Computed values

Task: estimate the DFT-r2SCAN result for CsSc₄Se₆ (Pmm2).
Answer: specific surface energy of the easiest face in its most favourable termination 0.24 J/m²

Task: estimate the r²SCAN+rVV10 result for CsLa8Au2Ge2As5Te2 (R3m).
Answer: specific surface energy of the easiest face in its most favourable termination 1.14 J/m² and Φ (lowest-energy face, lowest-energy termination) 3.46 eV